1. In2Al5AsSb4P2 (Cm): DFT (PBEsol) me* 0.10 m_e
2. Zn2TeSe (P3m1): DFT-LDA me* 0.07 m_e
3. Sc3Al2N5 (C2/m): DFT (PBEsol) me* 0.30 m_e
4. CsCNS (Pnma): r2SCAN meta-GGA me* 0.87 m_e
5. LuBiSc₂O₆ (P4/mmm): DFT (PBEsol) me* 0.28 m_e
6. YAl₂GaN₄ (I4/mmm): DFT (PBE) me* 0.20 m_e
7. MgCdPb₂O₄ (Pm), under +3.6% shear between [001] and [010]: mBJ me* 0.65 m_e
8. strontium aluminum niobate (Sr₂AlNbO₆) (P4/mmm), -0.75% [100] uniaxial strain: r2SCAN meta-GGA (remark: doubtful) me* 0.43 m_e